Computed values

PBE predicts that HfIr3Co2RhAs4 (Amm2) has a formation energy per atom of -0.28 eV atom⁻¹.